Calculated properties

crystal & space group & functional & atomic volume [Å³ per atom] \\
\hline
Cu2AlSi2 & P-3m1 & DFT (PBEsol) & 14.5 \\